r2SCAN meta-GGA gives Ti₂Zr₂O (P4/mmm) (biaxially strained by +1.6% in the (110) plane) a strain normal to the (110) plane of -1.193 %.
r2SCAN+D3(BJ) gives ZnAs2F12 (P-1) (at 6 GPa) a calculated smallest direct gap of 5.523 eV.
rMS-RPBEl gives TiW2Mo4Al (R3m) (R3m order with 50% unlike pairs) (remark: doubtful: it includes the strain energy of another functional's geometry) an energy relative to the R-3m order with 100% unlike pairs of 11.28 meV/atom.
r2SCAN meta-GGA predicts that MnCoP (P-62m) (on the lattice of MnRhP) has an elastic constant C13 of 31.25 GPa, an elastic constant C33 of 173.3 GPa, an elastic constant C44 of 41.07 GPa, a largest spin moment on one atom of 3.865 μB, a Poisson's ratio (Hill average) of 0.134 and a longitudinal speed of sound in a polycrystal of 4.387 km/s.
r2SCAN meta-GGA gives LaCu₄In (Cmmm) (at the lattice parameters of LaPd₄In) a reflectance at 589 nm of 57.06 %, a refractive index at 589 nm of 1.763, an extinction coefficient at 589 nm of 2.965, a refractive index at 193 nm of 0.961 and an extinction coefficient at 193 nm of 1.774.
revTPSS predicts that C₄H₁₂Br₆O₄Ta₂ (P1̄) has a calculated smallest direct gap of 2.676 eV.
HSE06 hybrid DFT predicts that CaSnC2O6 (R-3) (-1.5% biaxial strain in the (0001) plane) has a strain normal to the (0001) plane of 2.269 %.
PET-OMAD-S (machine-learned potential) predicts that CdZn₄S₃Te₂ (Imm2) has a bulk modulus of 60 GPa.